Within r²SCAN + SOC, CrO4ScZn in No. 74 is found to have a magnetic anisotropy energy density of 0.016 MJ/m³ and a magnetic anisotropy ΔE of 0.0076 meV per magnetic atom.
GaMn2Zr3 in No. 123 was studied in r²SCAN + SOC, where its magnetic anisotropy energy density equals -0.021 MJ/m³ and its magnetic anisotropy ΔE equals -0.0075 meV per magnetic atom.
Within r²SCAN + SOC, CoPd3Pt4 in I4/mmm is found to have a magnetic anisotropy energy density of 5.08 MJ/m³, a magnetic anisotropy ΔE of 3.7 meV per magnetic atom, a magnetocrystalline anisotropy field μ₀H_A of 26 T, a magnetic hardness parameter of 5.24 and an upper limit of the energy product of 46 kJ/m³.
Within r²SCAN + SOC, NiPtRh6 in No. 12 is found to have a magnetic anisotropy energy density of 0.80 MJ/m³ and a magnetic anisotropy ΔE of 0.54 meV per magnetic atom.
FeRhTaZn in No. 216 was studied in r²SCAN + SOC, where its magnetic anisotropy energy density equals -0.87 MJ/m³ and its magnetic anisotropy ΔE equals -0.30 meV per magnetic atom.
Within r²SCAN + SOC, Pd9VZr2 in No. 123 is found to have a magnetic anisotropy energy density of -0.013 MJ/m³ and a magnetic anisotropy ΔE of -0.015 meV per magnetic atom.
Au3Pd12Pt in No. 123 was studied in r²SCAN + SOC, where its magnetic anisotropy energy density equals 0.92 MJ/m³ and its magnetic anisotropy ΔE equals 0.16 meV per magnetic atom.
Within r²SCAN + SOC, CuNi in No. 12 is found to have a magnetic anisotropy energy density of 0.24 MJ/m³ and a magnetic anisotropy ΔE of 0.033 meV per magnetic atom.
Within r²SCAN + SOC, CaYNiS3 in Cmcm is found to have a magnetic anisotropy energy density of 1.03 MJ/m³ and a magnetic anisotropy ΔE of 0.79 meV per magnetic atom.
Within r²SCAN + SOC, Mn3MoV4 in No. 123 is found to have a magnetic anisotropy energy density of -0.32 MJ/m³ and a magnetic anisotropy ΔE of -0.031 meV per magnetic atom.
Within r²SCAN + SOC, Fe3Ru in Pmmn is found to have a magnetic anisotropy energy density of 0.50 MJ/m³ and a magnetic anisotropy ΔE of 0.052 meV per magnetic atom.
Within r²SCAN + SOC, TiFe6Ge6 in P6/mmm is found to have a magnetic anisotropy energy density of -0.52 MJ/m³ and a magnetic anisotropy ΔE of -0.096 meV per magnetic atom.
Within r²SCAN + SOC, ordered Zr0.75Ti0.25Co2 in No. 160 is found to have a magnetic anisotropy energy density of 0.075 MJ/m³, a magnetic anisotropy ΔE of 0.0095 meV per magnetic atom, a magnetocrystalline anisotropy field μ₀H_A of 0.33 T, a magnetic hardness parameter of 0.53 and an upper limit of the energy product of 66 kJ/m³.
Within r²SCAN + SOC, Cr4FeLiO8 in No. 216 is found to have a magnetic anisotropy energy density of -0.40 MJ/m³.
Within r²SCAN + SOC, CCoZr3 in No. 63 is found to have a magnetic anisotropy energy density of 0.047 MJ/m³ and a magnetic anisotropy ΔE of 0.025 meV per magnetic atom.
Within r²SCAN + SOC, F11OV4 in No. 1 is found to have a magnetic anisotropy energy density of 0.024 MJ/m³ and a magnetic anisotropy ΔE of 0.0075 meV per magnetic atom.
MnSb2Zr6 in No. 189 was studied in r²SCAN + SOC, where its magnetic anisotropy energy density equals 0.21 MJ/m³ and its magnetic anisotropy ΔE equals 0.25 meV per magnetic atom.
Within r²SCAN + SOC, Y2NbCo2 in Immm is found to have a magnetic anisotropy energy density of 0.33 MJ/m³ and a magnetic anisotropy ΔE of 0.10 meV per magnetic atom.
SrYNi10 in Pmmm was studied in r²SCAN + SOC, where its magnetic anisotropy energy density equals 0.71 MJ/m³, its magnetic anisotropy ΔE equals 0.073 meV per magnetic atom, its magnetocrystalline anisotropy field μ₀H_A equals 5.9 T, its magnetic hardness parameter equals 3.13 and its upper limit of the energy product equals 18 kJ/m³.
Within r²SCAN + SOC, CrRh9V2 in No. 123 is found to have a magnetic anisotropy energy density of 0.15 MJ/m³ and a magnetic anisotropy ΔE of 0.15 meV per magnetic atom.
Within r²SCAN + SOC, FeLa2NPd in No. 123 is found to have a magnetic anisotropy energy density of -0.092 MJ/m³ and a magnetic anisotropy ΔE of -0.058 meV per magnetic atom.
CrS4Ta in No. 10 was studied in r²SCAN + SOC, where its magnetic anisotropy energy density equals 0.094 MJ/m³ and its magnetic anisotropy ΔE equals 0.070 meV per magnetic atom.
Ni4Rh2Zn in No. 12 was studied in r²SCAN + SOC, where its magnetic anisotropy energy density equals 1.07 MJ/m³, its magnetic anisotropy ΔE equals 0.093 meV per magnetic atom, its magnetocrystalline anisotropy field μ₀H_A equals 4.4 T, its magnetic hardness parameter equals 1.88 and its upper limit of the energy product equals 75 kJ/m³.
Ni3Pt4Zn in No. 139 was studied in r²SCAN + SOC, where its magnetic anisotropy energy density equals -8.04 MJ/m³ and its magnetic anisotropy ΔE equals -1.8 meV per magnetic atom.